HSE06 gives palladium on the magnesium site (Pd_Mg) in B1 magnesium monoxide (most stable geometry for each charge state) (remark: the supercell may bias an open shell's anisotropy; not checked against measurements) a biaxial strain coefficient of the defect formation energy ((001) plane, tensile positive), lowest value over all orientations, charge state +1, Fermi energy at the valence-band edge of -80 meV/%, a biaxial strain coefficient of the defect formation energy ((001) plane, tensile positive), highest value over all orientations, charge state +1, Fermi energy at the valence-band edge of 15 meV/%, a lowest slope of formation energy vs. tensile strain among defect orientations, uniaxial stress along [110], charge +1, Fermi level at the valence band maximum of -38 meV/% and an upper limit over orientations of the formation energy vs. tensile strain slope, uniaxial stress along [110], charge +1, Fermi energy at the valence band edge of 7 meV/%. DD-r²SCAN gives the fluorine-hydrogen pair (F_i–H_i) in alpha-quartz silicon(IV) oxide (most stable geometry for each charge state) (remark: the supercell may bias an open shell's anisotropy; not checked against measurements) a slope of defect formation energy vs. (001) biaxial tensile strain, charge state +1, Fermi level at VBM of 17 meV/%, a lowest slope of formation energy vs. tensile strain among defect orientations, uniaxial stress along [100], charge +1, Fermi level at the valence band maximum of -16 meV/% and an upper limit over orientations of the formation energy vs. tensile strain slope, uniaxial stress along [100], charge +1, Fermi energy at the valence band edge of 22 meV/%. r2SCAN gives Ag on Ga's site in beta-Ga2O3 [C2/m] (in its lowest form at each charge) (remark: the supercell may bias an open shell's anisotropy; not checked against measurements) a slope of defect formation energy vs. (001) biaxial tensile strain, charge state +1, Fermi level at VBM of -70 meV/% and a dE^f/dε under [100] uniaxial tension, charge state +1, E_F = E_V of 18 meV/%. DD-r²SCAN gives copper on the germanium site (Cu_Ge) in rutile germanium(IV) oxide (most stable geometry for each charge state) (remark: the supercell may bias an open shell's anisotropy; not checked against measurements) a strain derivative of the formation energy in charge state 0 under tensile biaxial strain in the (001) plane of -71 meV/% and a dE_f/dε (uniaxial stress ∥ [100], tensile ε > 0, q = 0) of -18 meV/%. HSE06 gives nickel on the aluminum site (Ni_Al) in α-aluminum(III) oxide [R-3c] (most stable geometry for each charge state) (remark: the supercell may bias an open shell's anisotropy; not checked against measurements) a strain derivative of the formation energy in charge state 0 under tensile biaxial strain in the (001) plane of -33 meV/%, a lowest slope of formation energy vs. tensile strain among defect orientations, uniaxial stress along [100], charge 0 of -41 meV/% and a maximum ∂E_form/∂ε over orientations, uniaxial tension along [100] with lateral relaxation, charge state 0 of 12 meV/%. HSE06 predicts that the carbon-titanium pair (C_O–Ti_Hf) in monoclinic hafnium(IV) oxide [P2_1/c] (most stable geometry for each charge state) (remark: not checked against measurements) has a slope of defect formation energy vs. (001) biaxial tensile strain, charge state +4, Fermi level at VBM of 76 meV/% and a dE^f/dε under [100] uniaxial tension, charge state +4, E_F = E_V of 39 meV/%. HSE06 predicts that an oxygen–yttrium divacancy (Va_O–Va_Y) in C-type yttrium sesquioxide (most stable geometry for each charge state) (remark: the supercell may bias an open shell's anisotropy; not checked against measurements) has a biaxial strain coefficient of the defect formation energy ((001) plane, tensile positive), lowest value over all orientations, charge state -2, Fermi energy at the valence-band edge of -112 meV/%, a biaxial strain coefficient of the defect formation energy ((001) plane, tensile positive), highest value over all orientations, charge state -2, Fermi energy at the valence-band edge of -79 meV/%, a lowest slope of formation energy vs. tensile strain among defect orientations, uniaxial stress along [110], charge -2, Fermi level at the valence band maximum of -82 meV/% and an upper limit over orientations of the formation energy vs. tensile strain slope, uniaxial stress along [110], charge -2, Fermi energy at the valence band edge of 7 meV/%. HSE06 predicts that platinum on the silicon site (Pt_Si) in beta-trisilicon tetranitride (most stable geometry for each charge state) (remark: the supercell may bias an open shell's anisotropy; not checked against measurements) has a slope of defect formation energy vs. (001) biaxial tensile strain, charge state +1, Fermi level at VBM of -142 meV/%, a lowest slope of formation energy vs. tensile strain among defect orientations, uniaxial stress along [100], charge +1, Fermi level at the valence band maximum of -167 meV/% and an upper limit over orientations of the formation energy vs. tensile strain slope, uniaxial stress along [100], charge +1, Fermi energy at the valence band edge of 41 meV/%. r2SCAN gives a nitrogen–silicon divacancy (Va_N–Va_Si) in sinoite (disilicon dinitride oxide) (most stable geometry for each charge state) (remark: the supercell may bias an open shell's anisotropy; not checked against measurements) a strain derivative of the formation energy in charge state 0 under tensile biaxial strain in the (001) plane of -26 meV/% and a dE_f/dε (uniaxial stress ∥ [100], tensile ε > 0, q = 0) of -72 meV/%. r2SCAN gives an oxygen–silicon divacancy (Va_O–Va_Si) in zircon (ZrSiO4) (most stable geometry for each charge state) (remark: the supercell may bias an open shell's anisotropy; not checked against measurements) a slope of defect formation energy vs. (001) biaxial tensile strain, charge state -3, Fermi level at VBM of -84 meV/%, a lowest slope of formation energy vs. tensile strain among defect orientations, uniaxial stress along [100], charge -3, Fermi level at the valence band maximum of -46 meV/% and an upper limit over orientations of the formation energy vs. tensile strain slope, uniaxial stress along [100], charge -3, Fermi energy at the valence band edge of -34 meV/%. DD-r²SCAN gives titanium on the tin site (Ti_Sn) in rutile tin(IV) oxide [P4_2/mnm] (most stable geometry for each charge state) (remark: the supercell may bias an open shell's anisotropy; not checked against measurements) a slope of defect formation energy vs. (001) biaxial tensile strain, charge state +1, Fermi level at VBM of 41 meV/% and a dE^f/dε under [100] uniaxial tension, charge state +1, E_F = E_V of 8 meV/%. HSEsol gives the lithium-tin pair (Li_Zn–Sn_Ga) in indium gallium zinc oxide [P2/m] (chemically ordered cations, lowest-energy relaxed structure in each charge state) (remark: the supercell may bias an open shell's anisotropy; not checked against measurements) a slope of defect formation energy vs. (001) biaxial tensile strain, charge state +1, Fermi level at VBM of -25 meV/% and a dE^f/dε under [100] uniaxial tension, charge state +1, E_F = E_V of -13 meV/%.